Calculated properties

r2SCAN run on potassium cyanide (KCN) in Pmmn finished: volume = 22.6 Å³ per atom
r2SCAN run on Cs2LiIrI6 in Fm-3m finished: volume = 38.3 Å³ per atom
rev-vdW-DF2 run on PbFCl-type lead fluoroiodide finished: density = 7.32 g/cm³, energy above competing phases = -13 meV/atom
r2SCAN run on BaNiGeN in P4/nmm finished: resistivity at 300 K of a square wire 8 nm wide in r2SCAN = 91.0 μΩ cm
r2SCAN run on Ti3O4(OH)4 in C2 finished: calculated band gap = 2.54 eV
linear response in PBEsol run on Ra2CuZn in R3m finished: electron-phonon coupling λ = 0.31
r2SCAN run on NaCaSbO4 in Pmc2_1 finished: net magnetic moment = 0.00 μB per atom
PBEsol run on Y2CH2 in P-3m1 finished: rise of pressure for each kelvin at fixed volume and 300 K by PBEsol = 2.29 MPa/K, absolute value of the mean linear thermal expansion at 300 K by PBEsol = 7.9 10⁻⁶/K